| Crystal | System | Method | Remark | Reactant complex (RC) electronic energy relative to infinitely separated reactants [kJ mol⁻¹] | Electronic energy of the first transition state (Si-F bond formation) relative to the separated reactants [kJ mol⁻¹] | Electronic energy of INT1 (adduct) relative to the isolated reactants [kJ mol⁻¹] | Electronic energy at the second saddle point (breaking Si···Si bond) with the separated reactants taken as zero [kJ mol⁻¹] | Electronic energy change from the isolated reactants to the second intermediate (bond cleaved, center bearing a new group) [kJ mol⁻¹] | Electronic energy of the third saddle point (H transfer) relative to the separated-reactant limit [kJ mol⁻¹] |
|---|---|---|---|---|---|---|---|---|---|
| the aqueous cleavage of the Si-Si bond of Si(OH)3-SiH3 (a cluster model of silicon) by F⁻ | 6 further explicit waters, etchant at 1 mol/L, associative path | ωB97M-V/SMD//B3LYP-D4 | this method missed its lab check | -61.1 | -36.1 | -52.4 | -12.7 | -44.3 | -35.5 |